- clean W(110) + 7.1 O/nm², recoil ejection of O from the surface, 7.773 eV primary knock-on atom O in the topmost position, 3 O–W bonds to the slab, directed along the normal toward vacuum, 0.85 nm² cell, 0 K, one simulation: r²SCAN molecular dynamics height gained by the oxygen atom after 5.77 fs 0.54 Å, height gained by the oxygen atom after 12.93 fs 1.06 Å, height gained by the oxygen atom after 23.18 fs 1.58 Å, height gained by the oxygen atom after 34.53 fs 2.02 Å, height gained by the oxygen atom after 51.78 fs 2.53 Å
- fluorinated α-Al2O3(0001), with 15.3 bridging F per nm², recoil ejection of O from the surface, 1.37 nm² slab at 0 K, O launched at 23.24 eV along the outward normal from 2.07 Å below the top atom, 4 bonds to substrate Al, single run: r²SCAN molecular dynamics height gained by the oxygen atom after 58.33 fs 3.52 Å, height gained by the oxygen atom after 73.47 fs 4.01 Å, height gained by the oxygen atom after 91.91 fs 4.58 Å, height gained by the oxygen atom after 106.66 fs 5.03 Å
- α-cristobalite SiO2(101) with 4.9 × 10¹⁴ F atoms/cm², recoil ejection of O from the surface, kick 25° from the outward normal at a random open azimuth to the O atom, which has 2 O-Si bonds to the surface and lies 1.42 Å below the highest atom, 1.63 nm² cell at 0 K, one trajectory after a recoil of 14.03 eV: r²SCAN molecular dynamics height gained by the oxygen atom after 5.02 fs 0.57 Å, height gained by the oxygen atom after 10.07 fs 1.07 Å, height gained by the oxygen atom after 16.63 fs 1.56 Å, height gained by the oxygen atom after 24.85 fs 2.05 Å, height gained by the oxygen atom after 34.47 fs 2.54 Å, height gained by the oxygen atom after 45.4 fs 3.03 Å